aqueous reaction H3PO4 + Hf(NH2)3(NHHf(NH2)3) → Hf(NH2)4 + P(O)(OH)2(OHf(NH2)3), undissociated molecules at 1 mol/L in pure water, no explicit solvent by ωB97M-V/SMD//B3LYP-D4 (remark: checked against only a few measurements) -> ΔrG(25 °C) -143.4 kJ mol⁻¹, Eel(products) − Eel(reactants) -151.0 kJ mol⁻¹
decomposition of surface-bound CH3NH to surface-bound CH3 and NH on silicon-terminated C54-TiSi2(111) by harmonic transition-state theory on RPBE//rev-vdW-DF2 -> log10(k1/s⁻¹), forward step, T = 200 °C -5.1, log10(k1/s⁻¹), forward step, T = 300 °C -1.8, log10(k1/s⁻¹), forward step, T = 400 °C 0.5
bixbyite Y2O3(111) with a bridging hydroxyl coverage of 3.1 OH/nm², reaction OH* + EtSH → SEt* + H2O (surface group's replacement), 1.94 nm² cell by r2SCAN+rVV10 (remark: not checked against measurements; the product isn't quite the equation's; the saddle may be that of another motion) -> surface reaction barrier from the adsorbed reactant, E_act 0.12 eV, ETS relative to separated reactants -0.72 eV, energy barrier of the reverse surface reaction, from adsorbed products 0.14 eV, overall activation energy, largest rise from any state to a later one, with desorption included 0.61 eV
amorphous In-Zn oxide (In:Zn = 2:1), O atom (bonded to 4 In; 3.06 Å from the defect) at an O vacancy holding one H (charge +1; as H on metal; the missing O was bonded to 4 In; nearest metals In at 2.1 Å, In at 2.2 Å, In at 2.6 Å, In at 3.0 Å and In at 3.5 Å) by HSE06 on r2SCAN geometries (remark: such values missed their lab check; a learned potential made the glass) -> nuclear quadrupole coupling constant C_Q of ¹⁷O -2.22 MHz
α-Ga2O3 (R-3c), F on O's site by HSE06 + a hydrogenic model with r2SCAN's band mass (remark: the host's gap may be too narrow; this method missed its lab check) -> donor level (0/+1) above Ev 4.62 eV, donor level (0/+1) below Ec 0.02 eV
TiN(111) capped by 1 ML O in the next-layer N positions, with one in three O bearing H, reaction O-H* + HfCp2Cl2 → O-Hf(C5H5)Cl2* + CpH (HfCp2Cl2 = dichlorobis(cyclopentadienyl)hafnium), 0.93 nm² cell, gas at 10 Pa by transition-state theory on r2SCAN+rVV10 (remark: this method missed its lab check on sticking probabilities; a structure isn't fully relaxed; the path was followed in a higher electronic state; with estimated vibrations) -> log10 of the net rate per site in s⁻¹ at 150 °C, for this reaction in the absence of competing ones -11.3, log10 of the net rate per site in s⁻¹ at 250 °C, for this reaction in the absence of competing ones -9.7, log10 of the net rate per site in s⁻¹ at 350 °C, for this reaction in the absence of competing ones -8.6, log10 of the net rate per site in s⁻¹ at 450 °C, for this reaction in the absence of competing ones -7.8
Ni substituting for W at the Σ9 (114)[1-10] symmetric tilt grain boundary in bcc W, one Ni atom per 0.21 nm² of boundary, pulled along its normal at 0 K with the lateral lattice held, 34-site bicrystal 4.5 Å across at its narrowest with boundaries 13 Å apart, strain counted from the clean bicrystal's length, tension positive by r²SCAN -> σn at ε = 0% 11.8 GPa, σn at ε = 3% 20.8 GPa, σn at ε = 6% 27.6 GPa, σn at ε = 9% 31.3 GPa
amorphous In-Ga-Zn oxide (In:Ga:Zn = 1:3:2), Ga atom (bonded to 4 O; 3.97 Å from the defect) at an O vacancy holding one H (charge -1; as H on metal; the missing O was bonded to 2 In, 1 Ga and 1 Zn; nearest metals In at 2.0 Å, In at 2.2 Å, Ga at 2.2 Å, Zn at 2.3 Å and Ga at 3.5 Å) by r²SCAN (remark: not checked against measurements; a learned potential made the glass; metals trap two of the electrons, and in HSE06 such forms are almost never as stable as charge +1; without the cell's charged background, about 0.2 eV higher per unit of positive charge; with the core hole its sign may differ) -> initial-state Ga 1s core-level shift (CLS) from the mean Ga binding energy in the defect-free film 0.30 eV, initial-state chemical shift of the Ga 1s XPS binding energy from the same atom's defect-free value 0.20 eV
stepped Ir(211) with one top-plane Ir atom replaced by Ti by rev-vdW-DF2 (remark: this method missed its lab check on pure metals) -> E_sub (Ti replacing Ir, solid Ti and Ir as references) -2.52 eV, energy of the impurity at this site relative to the same kind of site 4.6 Å deep (negative means more stable here) -0.01 eV
rhombohedral GaInZnO4 (R3m), Be substituting for In by HSE (remark: a charge may not be stable; the carriers may be the host's own; the host's gap may be too narrow; not checked against measurements) -> triple donor level (+2/+3) above Ev 0.58 eV, triple donor level (+2/+3) below Ec 2.45 eV
dissociation of adsorbed SiBr3Cl into SiBr3* and Cl* on Si-terminated t-WSi2(112) (tetragonal) by optB88-vdW//rev-vdW-DF2 (remark: not checked against measurements) -> ΔE_rxn (species adsorbed separately) -1.60 eV
freestanding Hf0.5Zr0.5O2 membrane with (100) faces and 6 cation layers, derived from the monoclinic P21/c polymorph, Hf and Zr in alternate planes, bare by one-shot HSE06 on r2SCAN+rVV10 orbitals and geometries (remark: this method missed its lab check; the k-mesh can miss a band edge) -> E_vac − E_VBM(bulk) averaged over both surfaces 8.56 eV
amorphous Al2O3 with 7.2 OH/nm², reaction [C6H5N]H* + Mo(NtBu)2(NMe2)2 → [C6H5N]Mo(NtBu)2(NMe2)* + HNMe2 (Mo(NtBu)2(NMe2)2 = bis(tert-butylimido)bis(dimethylamido)molybdenum) at a full inhibitor layer of aniline (bound by aniline + OH* → C6H6N* + H2O; 4.5 per nm²), less one molecule per cell,, 1.11 nm² cell by HSE06-D3(BJ)//r2SCAN+rVV10 (remark: not checked against measurements; crowded by its periodic images; one patch of a glass that a learned potential made; the slab has a lower form) -> ETS − EIS, with the adsorbed state as initial state (IS) 2.77 eV
gaseous SiH2FCl, name: chlorofluorosilane by r2SCAN-D4//ωB97X-D3(BJ) (remark: not checked against measurements; the ion is at best metastable) -> E(neutral) − E(anion) at the anion's equilibrium geometry 2.33 eV
A15 AlNb3, r2SCAN structure by GGA-PBEsol (remark: the lattice has imaginary phonons at 295 K in one or more functionals) -> product of bulk resistivity and electron mean free path, ρ₀λ, for constant mean free path 7.58 ×10⁻¹⁶ Ω m²
gaseous ZrF2(NMe2)⁺, cation of: (dimethylamido)difluorozirconium by ωB97M-V//ωB97X-D3(BJ) -> spin multiplicity of the ground state 1
Ru(C2H5)Cp(CO)2 adsorbed on Ru(10-15) by RPBE//rev-vdW-DF2 (remark: the same calculation in rev-vdW-DF2 missed its lab check on binding energies) -> adsorption Gibbs free energy ΔG_ads(T, p) at T = 200 °C and p = 10 Pa, harmonic approximation 0.74 eV, adsorption Gibbs free energy ΔG_ads(T, p) at T = 300 °C and p = 10 Pa, harmonic approximation 1.06 eV, adsorption Gibbs free energy ΔG_ads(T, p) at T = 400 °C and p = 10 Pa, harmonic approximation 1.38 eV
F atom elimination from CF3CHF upon gas-phase electron capture to leave the C2HF3⁻ anion, parent molecule: 1,2,2,2-tetrafluoroethyl radical by r2SCAN-D4//ωB97X-D3(BJ) (remark: not checked against measurements) -> thermochemical threshold at 0 K 3.56 eV
gas-phase dissociative electron attachment e⁻ + GaMe2(NC4H8) → GaMe2 + NC4H8⁻, ligand: pyrrolidino by PBE0-D3(BJ)//ωB97X-D3(BJ) (remark: not checked against measurements) -> thermochemical threshold at 0 K 2.79 eV
rutile SnO2, vacancy on the Sn sublattice, charge -4, no free-carrier scattering, 1e20 defects/cm³, averaged over directions by r2SCAN + T-matrix and Boltzmann transport (remark: this method missed its lab check on dopants that give free carriers; the defect's scattering is probably a little low; the change in the bonds probably reaches beyond the atoms calculated; a lower structure may have been missed; this charge state may not be the stable one) -> phononic thermal conductivity kph at 200 K 32.6 W/(m K), phononic thermal conductivity kph at 400 K 19.6 W/(m K), phononic thermal conductivity kph at 600 K 14.3 W/(m K)
gaseous Ge(SH)4, name: tetrakis(sulfanyl)germane by binary-encounter-Bethe (BEB) theory on Hartree-Fock orbitals with an ωB97M-V threshold (remark: not checked against measurements) -> total electron-impact ionization cross section at 10 eV 0.0723 Å², total electron-impact ionization cross section at 12 eV 1.04 Å², total electron-impact ionization cross section at 15 eV 3.60 Å², total electron-impact ionization cross section at 20 eV 8.28 Å², total electron-impact ionization cross section at 30 eV 14.0 Å², total electron-impact ionization cross section at 50 eV 18.0 Å²
SiMe3(NMe2) adsorbed on amorphous SiO2 with 4.1 Si-CH3 per nm², coverage 0.69 per nm², intact by r2SCAN+rVV10 (remark: one small patch, and a learned potential made the glass) -> minimum non-bonding separation of adsorbate N from surface H 2.47 angstrom
gaseous Hf(OtBu)3, name: tris(tert-butoxo)hafnium by ωB97M-V without VV10//ωB97X-D3(BJ) -> dipole moment 0.64 D
CH3CH(CH3)NC(CH3)N* → CH3C(CH3)NC(CH3)N* + H* on Cu(111) by RPBE//rev-vdW-DF2 (remark: not checked against measurements) -> ΔE_rxn (species adsorbed separately) 0.26 eV
gaseous InCl2(OEt)⁺, doublet, cation of: dichloro(ethoxo)indium by ωB97X-D3(BJ) (remark: the ion is at best metastable) -> In(center)–Cl(ligand) distance 2.231 angstrom, R_In–O 2.200 angstrom, θ_Cl-In-Cl 153 °, minimum Cl-In-O angle 103 °, largest Cl–In–O bond angle 104 °
gas-phase reaction TiCl(NMe2)3 → Ti(NMe2)3 + Cl by ωB97M-V//PBE0-D3(BJ) -> bond dissociation enthalpy at 298 K 466.8 kJ mol⁻¹, Gibbs free energy of reaction at 298 K and 1 bar 425 kJ mol⁻¹, Gibbs free energy of reaction at 500 K and 1 bar 396 kJ mol⁻¹, Gibbs free energy of reaction at 700 K and 1 bar 368 kJ mol⁻¹
AlCpI2 adsorbed on Al/Rh-terminated RhAl(110) by rev-vdW-DF2 (remark: some starts fell apart, so it may be short-lived) -> shortest Al–Rh bond length between adsorbate and surface 2.55 angstrom, shortest bond between an Al atom of the adsorbate and an Al atom of the surface 2.60 angstrom, shortest C–Rh bond length between adsorbate and surface 2.25 angstrom, shortest I–Rh bond length between adsorbate and surface 2.90 angstrom, Al–C bond distance in the adsorbate 2.04 angstrom, r_max(C–C), adsorbate-internal bonds 1.52 angstrom
H/Si(100)-(2×1) at one H per dimer atom, reaction Si-H* + MoO2Cl2 → Si-MoO2Cl* + HCl at a full inhibitor layer of butylphosphonic acid (bound by BuPO3H2 + H* → PC4H10O3* + H2; 5.1 per nm²), 1.18 nm² cell, gas at 10 Pa by transition-state theory on HSE06-D3(BJ)//r2SCAN+rVV10 (remark: not checked against measurements; from a constrained structure, not a true saddle; other bonds change too; with estimated vibrations) -> log10 of the rate constant from the adsorbed state in s⁻¹ at 400 °C -19.7
adsorbate-free Mo(110), O atom (bonded to C, and to Mo of the surface) of intact adsorbed tricarbonyl(2,3-dimethylbutadiene)ruthenium, coverage 0.89 per nm² by r2SCAN+rVV10 (remark: at best metastable, as a reacted form is lower) -> oxygen–carbon bond length 1.27 angstrom, oxygen–molybdenum bond distance to the surface 2.15 angstrom, vertical distance above the highest heavy atom of the adsorbate-free surface 2.2 angstrom
W in place of one Al atom in the top plane of the Al/Sc-terminated Al3Sc(111) surface by BEEF-vdW on rescaled rev-vdW-DF2 geometries (remark: the same calculation in rev-vdW-DF2 missed its lab check on pure metals) -> E_sub (W replacing Al, solid W and Al as references) 2.26 eV, energy of the impurity at this site relative to the same kind of site 4.9 Å deep (negative means more stable here) 0.78 eV
a-InGaZnO (In:Ga:Zn = 3:2:1), O atom (bonded to 1 In and 2 Ga; 3.34 Å from the defect) at an O vacancy holding one H (charge -1; as H on metal; the missing O was bonded to 2 In and 2 Ga; nearest metals Ga at 2.0 Å, In at 2.1 Å, In at 2.2 Å, Ga at 2.2 Å and In at 3.5 Å) by LAK on r2SCAN geometries (remark: such values missed their lab check; a learned potential made the glass; metals trap two of the electrons, and in HSE06 such forms are almost never as stable as charge +1) -> nuclear quadrupole coupling constant C_Q of ¹⁷O 3.10 MHz
TaCl5⁻ formation through loss of neutral H2O in DEA to gaseous TaCl5(OH2) by ωB97M-V//ωB97X-D3(BJ) (remark: not checked against measurements) -> thermochemical threshold at 0 K -1.98 eV